r2SCAN shifted to the HSE06 gap gives MgZn3S4 (P-43m) a long-wavelength limit of the optical refractive index n∞ of 2.20, an electronic contribution to the dielectric constant of 4.85, an index of refraction at 589 nm of 2.28, an Abbe value of 21, an E_onset (direct absorption, α = 1/μm) of 3.60 eV and a theoretical optical absorption onset relative to Eg of 0.02 eV.
r2SCAN+rVV10 shifted to the HSE06 gap predicts that Na2PbTeSe (Cmcm) has a long-wavelength limit of the optical refractive index n∞ of 2.78, an electronic contribution to the dielectric constant of 7.74, an index of refraction at 589 nm of 3.59, a birefringence in the long-wavelength limit of 0.544, a birefringence at 589 nm of 1.308 and an E_onset (direct absorption, α = 1/μm) of 1.52 eV.
r2SCAN+rVV10 shifted to the HSE06 gap gives PbPa2Se6 (P-31m) a long-wavelength limit of the optical refractive index n∞ of 2.94, an electronic contribution to the dielectric constant of 8.64, an index of refraction at 589 nm of 3.73, a birefringence in the long-wavelength limit of 0.155, a birefringence at 589 nm of 0.144 and an E_onset (direct absorption, α = 1/μm) of 1.56 eV.
r2SCAN shifted to the HSE06 gap + SOC predicts that La2Zr2O5Te2 (I4/mmm) has a long-wavelength limit of the optical refractive index n∞ of 2.48, an electronic contribution to the dielectric constant of 6.17, an index of refraction at 589 nm of 2.75, a birefringence in the long-wavelength limit of 0.034, a birefringence at 589 nm of 0.150 and an E_onset (direct absorption, α = 1/μm) of 2.05 eV.